First-principles data

We ran r2SCAN+rVV10 on orthorhombic LaAgMgSe₃ in Pmmn and found that its crystal density is 5.35 g/cm3, its energy above the convex hull of competing phases is 72 meV/atom and its atomisation energy per atom is 4.33 eV atom⁻¹. When AlPO4 in Fd-3m is calculated with DFT-r2SCAN, the crystal density is 3.63 g/cm3, the energy above the convex hull of competing phases is 285 meV/atom and the atomisation energy per atom is 5.63 eV atom⁻¹. Measurements on AlPO4 (phase not stated) find a density of 2.59 g/cm³ (288 to 298 K). We ran r2SCAN+rVV10 on hexagonal KSnAs in P6₃mc and found that its crystal density is 4.16 g/cm3, its energy above the convex hull of competing phases is -36 meV/atom and its atomisation energy per atom is 2.99 eV atom⁻¹. When triclinic Cu₂VO₃ in P1 is calculated with r2SCAN+U, the crystal density is 5.60 g/cm3 and the energy above the convex hull of competing phases is 34 meV/atom.